Compound; Symmetry; System; measured; Method; Remark; Result
In4GaP3Sb2; I-4m2; -; -; GW (G₀W₀@r²SCAN); -; "theoretical widest gap near the Fermi level 0.534 eV; theoretical gap between filled and empty levels 0.534 eV"
NbMo7; R-3m, no. 166; zirconium at the niobium position, sublattice concentration 1/4; -; PET-OMAD-S (machine-learned potential); -; substitution energy 0.27 eV
CrCo5; Cm, no. 8; (010) face, 3.7 Å thick; -; PBEsol; doubtful; work function 4.51 eV
Ti2Ni2GeSi; Pmc21; (110) surface, 9.7 Å film; -; r2SCAN; -; "mean distance to the nearest neighbour 2.370 Å; distance between the film's outermost nuclei 9.045 Å; shortest distance between two atoms 2.156 Å"
PdAl2; Pnma, no. 62; cadmium at the aluminum position (10-fold site), sublattice concentration 1/16; -; HSE06; -; density of states within about 0.4 eV of the Fermi level 0.136 states/eV per atom
BaSrIrGa; R3m, no. 160; (11-20) face, 8.7 Å thick; -; r²SCAN+SOC; doubtful: it includes the strain energy of another functional's geometry; surface energy 0.61 J/m²
bcc Fe; Im-3m, no. 229; -; ordered moment = 2.2 μB (for Fe, polarized neutron diffraction); r²SCAN+SOC; -; "density of states within about 0.4 eV of the Fermi level 0.788 states/eV per atom; largest spin moment on one atom 2.735 μB; largest orbital moment on one atom, in size 0.038 μB"
Hf2TiSiC4; P3m1; (11-20) surface, 5.1 Å film; -; r²SCAN+D3(BJ)+SOC; doubtful: it includes the strain energy of another functional's geometry; surface energy 2.12 J/m²
MoNiAs; P-62m, no. 189; (10-10) face, 5.2 Å thick; -; r2SCAN; -; surface energy 1.83 J/m²
SnZn2Sb2; I4cm, no. 108; (100) face, 8.3 Å thick; -; PBEsol; -; work function 4.82 eV
Ba3FeTa2O9; P-3m1, no. 164; neutral barium vacancy defect (site 1 of 2), cell size N_atoms = 30; -; PBEsol; -; "density of states within about 0.4 eV of the Fermi level 0.033 states/eV per atom; spin polarisation near the Fermi level 12.14 %; net spin moment of the cell 10 μB; largest spin moment on one atom 3.849 μB"
Li2RaGeTe3Se; Cm, no. 8; -; -; r2SCAN; -; theoretical band gap 0.85 eV
ZrTiSi2Te2; P4mm, no. 99; -; -; PBEsol; -; "lattice constant a 3.637 Å; lattice constant c 8.874 Å; density 6.373 g/cm³; mean distance to the nearest neighbour 2.714 Å; mean distance from Si to its 8 nearest neighbours 2.652 Å"
Ti6Al2C; Fm-3m; (111) surface, 4.7 Å film; -; BEEF-vdW; doubtful: it includes the strain energy of another functional's geometry; surface energy 1.97 J/m²
In2Te; C2/m, no. 12; (110) face, 8.2 Å thick; -; PBEsol; -; "mean distance to the nearest neighbour 2.925 Å; distance between the film's outermost nuclei 8.104 Å; shortest distance between two atoms 2.861 Å"
TaNb2Ge2; P4/mbm, no. 127; -; -; r²SCAN+SOC; doubtful: it includes the strain energy of another functional's geometry; energy of formation -0.46 eV per atom
Mg2ZnBN3; P63/mmc, no. 194; -; -; HSE06; -; "theoretical widest gap near the Fermi level 2.104 eV; theoretical gap between filled and empty levels 2.104 eV"
Pd2Cu2Sn; C2/m; (001) surface, 13.6 Å film; -; MACE-MPA-0 (machine-learned potential); -; surface energy 1.25 J/m²
FePt3Cu2; Cmmm; (010) surface, 17.5 Å film; -; WC; -; net moment 0.67 μB per atom
IrRh4Al5; P4/mmm, no. 123; -; -; SevenNet-l3i5 (machine-learned potential); -; lowest optical phonon at the zone centre (negative if imaginary) 56.73 cm⁻¹
Ti3MoC3N; R3m; F substituting for C (site 1 of 3), 1 in 12; -; r2SCAN; -; density of states within about 0.4 eV of the Fermi level 0.350 states/eV per atom
Ir3Pt; P4/mmm, no. 123; (110) face, 7.7 Å thick; -; r2SCAN; -; work function 5.63 eV
Ca3Mg2Ga; Cmmm; (100) surface, 8.0 Å film; -; HSE06; doubtful: it includes the strain energy of another functional's geometry; surface energy 0.64 J/m²
L12 FePt3; Pm-3m; -; -; PBEsol+DMFT; not the ground state; "largest lasting moment of a d shell in the paramagnet 2.934 μB; largest instantaneous moment of a d shell 3.071 μB"
Hg2SiTe4; I-4, no. 82; gallium at the silicon position, sublattice concentration 1/5; -; LDA; doubtful: it includes the strain energy of another functional's geometry; substitution energy -0.21 eV
CaZnSi; P63/mmc; (11-20) surface, 8.4 Å film; -; HSE06; -; theoretical smallest direct gap 0.905 eV
HfNb11; Cmmm, no. 65; (010) face, 7.0 Å thick; -; r2SCAN; -; surface energy 2.24 J/m²
CrRh2; P63/mmc; (0001) surface, 6.4 Å film; -; SCAN+rVV10; -; density of states within about 0.2 eV of the Fermi level 0.641 states/eV per atom
SrMg5Y4; P4/mmm; La substituting for Y (next to 8 Mg and 6 Y), 1 in 16; -; PBEsol; -; density of states within about 0.4 eV of the Fermi level 1.005 states/eV per atom
Sn5As4P; I4/mmm, no. 139; (110) face, 11.3 Å thick; -; PBEsol; doubtful; work function 4.53 eV
BaLaPt8B2; P6/mmm, no. 191; neutral boron vacancy defect, 36-atom cell, chemical potentials of the pure elements; -; PBEsol; -; defect formation energy 1.11 eV
Co3Pt4Ni; I4/mmm; -; -; AM05; -; net moment 0.99 μB per atom